{"formula": "bare Al(111) slab", "case": "surface Al atom (bonded to 9 Al, and to W of the adsorbate; 0.1 Å below the adsorbate-free surface's top heavy atom) beside intact adsorbed WCl5, adsorbate coverage of 0.91 per nm²", "xc": "PBEsol ΔSCF on r²SCAN+rVV10 geometries", "remark": "its lab check passed, but had no case like this; may be in another magnetic state", "Al 2p3/2 binding energy (referenced to the Fermi level, calibrated to one measured line) [eV]": 72.22, "Al 2p3/2 chemical shift referenced to the substrate's own Al 2p3/2 line [eV]": -0.42}
{"formula": "F-covered AlN(0001) (3 F per 4 topmost Al)", "case": "surface Al atom (bonded to 3 N, and to Cl of the adsorbate; 1.7 Å below the adsorbate-free surface's top heavy atom) beside reacted SiH2Cl2 (split into ClH2Si (on Al and F) and Cl (on Al)), adsorbate coverage of 1.00 per nm²", "xc": "HSE06 ΔSCF on r²SCAN+rVV10 geometries", "remark": "its lab check passed, but had no case like this; the slab has an unscreened polarization field; the slab's own field lowers the top's lines by roughly 0.55 eV against the substrate's; its calibration, in a metal, may not carry over; other products may be lower", "Al 2p3/2 BE (vs. E_vac of the adsorbate-free surface, one-point calibration to experiment) [eV]": 79.86}